First-principles data

1. Fe2OSeI2 (P4mm): rev-vdW-DF2 formation energy per atom -0.54 eV per atom
2. InAlAsSb (Pm): WC formation energy per atom -0.19 eV per atom
3. WNbS4 (P-6m2): DFT (LDA) formation energy per atom -1.12 eV per atom
4. ScB3N4 (Imm2): DFT (LDA) (remark: doubtful: it includes the strain energy of another functional's geometry) formation energy per atom -1.48 eV per atom
5. LiPSe2 (Cc): PET-OMat-S (machine-learned potential) formation energy per atom -0.52 eV per atom
6. Ga3InN3As (Amm2): r2SCAN+D3(BJ)-ATM formation energy per atom -0.31 eV per atom
7. strontium lead tin selenide SrPbSn2Se6 (P4/mmm): DFT-PBE (remark: doubtful: it includes the strain energy of another functional's geometry) formation energy per atom -0.32 eV per atom
8. Ge7Sn (Cm): DFT-PBEsol formation energy per atom 0.05 eV per atom
9. ordered Mg0.75Zn0.25S (P4/mmm): DFT (LDA) formation energy per atom -1.35 eV per atom
10. Ru2CoNi (P2/m): SevenNet-l3i5 (machine-learned potential) formation energy per atom 0.19 eV per atom
11. BiSb3Te6, sheet: DFT (LDA) formation energy per atom -0.08 eV per atom
12. ZnSiPAs (R3m): DFT-PBE formation energy per atom -0.09 eV per atom
13. lead palladium vanadium oxide Pb3PdVO6 (R-3c): PBE+U formation energy per atom -1.43 eV per atom
14. BiRuO3 (R3c): r2SCAN+rVV10 (remark: doubtful: it includes the strain energy of another functional's geometry) formation energy per atom -1.15 eV per atom
15. ordered LiBr0.5I0.5 (R3m): DFT-PBEsol formation energy per atom -1.51 eV per atom
16. Ti2Si4C5 (R-3m): DFT (LDA) (remark: doubtful: it includes the strain energy of another functional's geometry) formation energy per atom -0.26 eV per atom